First-principles data

Compound & Space group & Case & Theory & Remark & Calculated E$_{gap}$ [eV] & expt. \\
\hline
tetragonal Cu$_3$CS$_4$ & I$\bar{4}$2m, #121 & -1% axial strain in the [001] direction & HISS & - & 0.00 & - \\
orthorhombic copper zinc germanium sulfide (Cu₂ZnGeS₄) & Ama2, no. 40 & - & r2SCAN & - & 0.00 & Cu2ZnGeS4 (orthorhombic, Pmn21): band gap 2.0 eV \\
tetragonal Ti$_4$NbGa$_3$ intermetallic & I4/mmm, #139 & - & N12-SX & - & 0.00 & - \\
tetragonal MgHf$_4$Co$_5$ intermetallic & P4/mmm, #123 & - & WC & - & 0.00 & - \\
monoclinic SbAlCl$_6$ & C2/m, #12 & - & GW (G0W0@r²SCAN) & - & 6.10 & - \\
C22H4F8O2 & P-1 & at 4 GPa & HSE06+D3(BJ) & - & 2.23 & - \\
tetragonal FeNi$_9$Zn$_2$ intermetallic & P4/mmm, #123 & biaxially strained by -3% in the (001) plane & PBEsol & - & 0.00 & - \\
cubic WSi (tungsten silicide) & P2$_1$3, #198 & +4.5% axial strain in the [111] direction & PBEsol & - & 0.00 & - \\
orthorhombic Mn$_2$CoSi$_3$ (manganese cobalt silicide) & Cmmm, #65 & - & PBEsol+SOC & not the ground state & 0.00 & - \\
hexagonal HfMoS$_2$Te$_2$ & P$\bar{6}$m2, #187 & - & HSE06 & - & 0.00 & - \\
zircon gadolinium vanadate & - & -1.6% axial strain in the [001] direction & HSE06 & - & 4.49 & - \\
rhombohedral La$_2$Co intermetallic & R$\bar{3}$m, #166 & lattice fixed to that of La$_2$Rh & N12 & - & 0.00 & - \\
rhombohedral Fe$_3$Si$_2$ (iron silicide) & R$\bar{3}$m, #166 & - & PBEsol & - & 0.00 & - \\
Y4BSeS2 & Imma & Imma order with 46% unlike pairs & HISS & - & 0.00 & - \\
dehydroxylated pyrophyllite (Al$_2$Si$_4$O$_{11}$) & - & - & r²SCANh & - & 5.87 & - \\
Ni2Al & Pnma & on the lattice of Pd2Al & SG4 & - & 0.00 & - \\